Computed values

transition-state theory on r2SCAN+rVV10 (no better than guessing on published processes) gives the initial uptake of bis(ethylcyclopentadienyl)ruthenium with no inhibitor on disordered RuO2 layer on Ru(0001), with 3.8 OH per nm² (a model of ruthenium's native oxide) versus methylated amorphous SiO2 (a model of SiOCH), with 2.8 Si-CH3 and 1.4 OH per nm² (at 10 Pa precursor) (remark: this method missed its lab check on sticking probabilities; first steps on ideal surfaces, not a film's selectivity; one patch of a glass that a learned potential made; the limits are for a further step that takes 1 s or no time; the slab may have a lower form; this approach missed its lab check on selectivity; uptake on SiOCH may be too high; uptake on oxidised Ru is rough) a lower limit of log10 of the uptake rate on oxidized Ru over that on SiOCH at 150 °C of 18.7, a lower limit of log10 of the uptake rate on oxidized Ru over that on SiOCH at 350 °C of 12.0, a log10 of the oxidized-Ru/SiOCH uptake rate ratio, upper limit, at 150 °C of 22.7 and a log10 of the oxidized-Ru/SiOCH uptake rate ratio, upper limit, at 350 °C of 14.4.